DFT results

Ba2CeCdS5 (space group Cmc21) by r2SCAN+rVV10 shifted to the HSE06 gap → refractive index at long wavelengths 2.40, electronic permittivity 5.74, refractive index at 589 nm 2.63, birefringence at long wavelengths 0.110, birefringence at 589 nm 0.185, onset of direct absorption at 1 per μm 2.36 eV